{"compound": "AlCu", "space_group": "P-6m2", "method": "LDA", "remark": "doubtful: it includes the strain energy of another functional's geometry", "formation energy per atom [eV per atom]": -0.13, "measured": "AlCu (C2/m): formation enthalpy = -9.8 kcal/mol, or -0.212 eV/atom (298 K)"}
{"compound": "trigonal TaNa3Sb2O9", "space_group": "P-3m1, no. 164", "method": "LDA", "formation energy per atom [eV per atom]": -2.24}
{"compound": "tetragonal Au3IrAgPt", "space_group": "P4mm, no. 99", "method": "r2SCAN", "remark": "doubtful: it includes the strain energy of another functional's geometry", "formation energy per atom [eV per atom]": 0.13}
{"compound": "TaSnTe4", "space_group": "P2/m", "system": "sheet, 1 layer", "method": "revPBE", "remark": "doubtful: it includes the strain energy of another functional's geometry", "formation energy per atom [eV per atom]": -0.19}
{"compound": "rhombohedral NbBiSn2O6", "space_group": "R3, no. 146", "system": "nanosheet, 1 ML", "method": "LDA", "remark": "doubtful: it includes the strain energy of another functional's geometry", "formation energy per atom [eV per atom]": -1.86}
{"compound": "monoclinic Sn2TiHfS5Se3", "space_group": "Pm, no. 6", "method": "LDA", "remark": "doubtful: it includes the strain energy of another functional's geometry", "formation energy per atom [eV per atom]": -0.88}
{"compound": "tetragonal Al5P2As3", "space_group": "I-4m2, no. 119", "method": "r2SCAN+rVV10", "remark": "doubtful: it includes the strain energy of another functional's geometry", "formation energy per atom [eV per atom]": -0.65}
{"compound": "B2 FeCo", "space_group": "Pm-3m, no. 221", "method": "PBE", "remark": "doubtful: it includes the strain energy of another functional's geometry", "formation energy per atom [eV per atom]": -0.05}
{"compound": "MgZn2O3", "space_group": "Imm2", "method": "PBE+D3", "remark": "doubtful: it includes the strain energy of another functional's geometry", "formation energy per atom [eV per atom]": -1.85}
{"compound": "trigonal Ga2SeS", "space_group": "P-3m1, no. 164", "system": "nanosheet, 1 ML", "method": "LDA", "formation energy per atom [eV per atom]": -0.60}
{"compound": "monoclinic MoWTa2N4", "space_group": "Cm, no. 8", "method": "r2SCAN", "remark": "doubtful: it includes the strain energy of another functional's geometry", "formation energy per atom [eV per atom]": -0.49}
{"compound": "cubic MgO", "space_group": "Fm-3m, no. 225", "method": "LDA", "formation energy per atom [eV per atom]": -3.13, "measured": "formation enthalpy = -601.7 kJ/mol (298.15 K, coarse-grained)"}
{"compound": "tetragonal Si5C", "space_group": "I-4m2, no. 119", "method": "PBEsol", "formation energy per atom [eV per atom]": 0.23}
{"compound": "triclinic Sn3GeS6Se2", "space_group": "P1, no. 1", "method": "r2SCAN+D3(BJ)", "formation energy per atom [eV per atom]": -0.46}
{"compound": "Ta2O5", "space_group": "Pbam", "method": "PBEsol", "remark": "doubtful: it includes the strain energy of another functional's geometry", "formation energy per atom [eV per atom]": -2.84, "measured": "Ta2O5 (β, orthorhombic): formation enthalpy = -2047.3 kJ/mol"}
{"compound": "LaNiSi2", "space_group": "Cmcm", "method": "PBE", "formation energy per atom [eV per atom]": -0.82}
{"compound": "monoclinic MoW2Si5Ge", "space_group": "C2, no. 5", "method": "PET-MAD-S 1.6 (machine-learned potential)", "formation energy per atom [eV per atom]": -0.22}
{"compound": "WMoTeS3", "system": "sheet", "method": "PBE", "formation energy per atom [eV per atom]": -0.59}
{"compound": "monoclinic Y2InSc5N8", "space_group": "Pm, no. 6", "method": "PET-OMat-S (machine-learned potential)", "formation energy per atom [eV per atom]": -1.60}
{"compound": "monoclinic Ti4Zr2TaHfSi8", "space_group": "Cm, no. 8", "method": "revTPSS", "remark": "doubtful: it includes the strain energy of another functional's geometry", "formation energy per atom [eV per atom]": -0.89}
{"compound": "cubic Rh3Ru", "space_group": "Pm-3m, no. 221", "method": "r2SCAN", "formation energy per atom [eV per atom]": 0.04}
{"compound": "monoclinic SbGaSe2Te", "space_group": "C2/m, no. 12", "system": "nanosheet, 1 ML", "method": "LDA", "remark": "doubtful: it includes the strain energy of another functional's geometry", "formation energy per atom [eV per atom]": -0.17}
{"compound": "LiBGeO4", "space_group": "I-4", "method": "PBE", "remark": "doubtful: it includes the strain energy of another functional's geometry", "formation energy per atom [eV per atom]": -2.03}
{"compound": "Hf2ZrTiO8", "space_group": "P2/m", "method": "optB88-vdW", "remark": "doubtful: it includes the strain energy of another functional's geometry", "formation energy per atom [eV per atom]": -3.68}
{"compound": "orthorhombic AlGa2PAs2", "space_group": "Imm2, no. 44", "method": "r2SCAN", "remark": "doubtful: it includes the strain energy of another functional's geometry", "formation energy per atom [eV per atom]": -0.54}
{"compound": "hexagonal VNbTa4N6", "space_group": "P-6, no. 174", "method": "r2SCAN", "formation energy per atom [eV per atom]": -1.32}
{"compound": "tolbachite (CuCl2)", "space_group": "C2/m", "system": "sheet, 1 layer", "method": "r2SCAN+D3(BJ)", "formation energy per atom [eV per atom]": -0.71}
{"compound": "trigonal NiCo2Si6", "space_group": "P-3m1, no. 164", "method": "PBE", "remark": "doubtful: it includes the strain energy of another functional's geometry", "formation energy per atom [eV per atom]": -0.38}
{"compound": "monoclinic Sb3GaS4Te2", "space_group": "Cm, no. 8", "method": "r2SCAN+D3(BJ)", "formation energy per atom [eV per atom]": -0.31}
{"compound": "3R-NbSe2", "method": "PET-MAD-S 1.6 (machine-learned potential)", "remark": "doubtful: it includes the strain energy of another functional's geometry", "formation energy per atom [eV per atom]": -0.97}
{"compound": "rhombohedral Sc7YN8", "space_group": "R-3m, no. 166", "method": "LDA", "remark": "doubtful: it includes the strain energy of another functional's geometry", "formation energy per atom [eV per atom]": -2.33}
{"compound": "hexagonal WN", "space_group": "P6_3mc, no. 186", "method": "PBEsol", "formation energy per atom [eV per atom]": -0.22, "measured": "WN (δ, WC-type, P-6m2): formation enthalpy = -24.5 kJ/mol (298 K)"}